Within r²SCAN, monoclinic In2Sn17 [C2] is found to have a net magnetic moment of 0.0 μB/atom.

monoclinic Na2Be(N3)N [P2_1/c] was studied in r²SCAN, where its net magnetic moment equals 0.0 μB/atom.